First-principles data

HfS6Sn2 [C2/m], 2D sheet, thickness 1 layer; rev-vdW-DF2; cleaving energy 0.29 J m⁻²
S2Se4Sn2Ti [C2/m], 2D sheet, thickness 1 layer; rVV10; cleaving energy 0.37 J m⁻²
GaNi3Te2 [P6_3/mmc], 2D sheet, thickness 1 layer; rVV10; cleaving energy 0.55 J m⁻²
ordered Hf0.25Zr0.75S2 [R-3m], 2D sheet, 2-layer; r2SCAN+D3(BJ); cleaving energy 0.33 J m⁻²
Hf3S4Se4Ti [Pm], 2D sheet, 2-layer; HSE06+D3; cleaving energy 0.27 J m⁻²
zirconium tetrafluoride [Ccce], 2D sheet, 2-layer; PET-OMat-S+D3(BJ) (machine-learned potential); cleaving energy 0.26 J m⁻²
PbTe2Zn [R3m], 2D sheet, thickness 1 layer; HSE06+D3; cleaving energy 0.19 J m⁻²
In2Te5 [C2/m], sheet, 2 layers; HSE06+D3; cleaving energy 0.21 J m⁻²
16H polytype of cadmium iodide [P6_3mc], 2D sheet, thickness 1 layer; DFT (LDA); cleaving energy 0.12 J m⁻²
Hf2Pt2S3Se5 [Cm], 2D sheet, 2-layer; rVV10; cleaving energy 0.46 J m⁻²
Ti2STe3 [Pm], sheet, 2 layers; r2SCAN+D3(BJ); cleaving energy 0.40 J m⁻²
SeTeW [C2/m], 2D sheet, 4-layer; r2SCAN+rVV10; cleaving energy 0.35 J m⁻²